When the point defect Ti_i in baddeleyite-type hafnium oxide (charge +1, spin 1/2, about Ci symmetry, nucleus: Ti with 6 O at 2.02 to 2.52 Å and 2 Hf at 2.51 Å, part of the defect and with the most spin) is calculated with DD-PBE0 on HSE06 geometries, the net spin on the atom (in its Voronoi cell) is 0.686 electrons.
We ran HSE on the point defect H_i in m-zirconia (charge 0, spin 1/2, about C1 symmetry, nucleus: Zr with 7 O at 2.05 to 2.30 Å, 5.71 Å from the atom with the most spin) (remark: this charge is never the stable one) and found that its net spin on the atom (in its Voronoi cell) is 0.007 electrons, its net s spin on the atom (in its PAW sphere) is 0.002 electrons and its net d spin on the atom (in its PAW sphere) is 0.005 electrons.
When B on Si's site next to Ge on Si's site in α-quartz SiO2 (P3221) (charge +1, spin 1, about C1 symmetry, nucleus: Si with 4 O at 1.59 to 1.69 Å, 1.69 Å from the atom with the most spin) is calculated with PBEsol on HSE06 geometries (remark: HSE06, which gave the structure, may spread the hole too far), the net spin on the atom (in its Voronoi cell) is -0.006 electrons.
When the point defect Mn_i in Si (silicon) (charge +2, spin 5/2, about Td symmetry, nucleus: Si with 4 Si at 2.35 to 2.36 Å, 5.96 Å from the atom with the most spin, mean of 12 alike) is calculated with r2SCAN on HSE06 geometries, the net spin on the atom (in its Voronoi cell) is 0.007 electrons.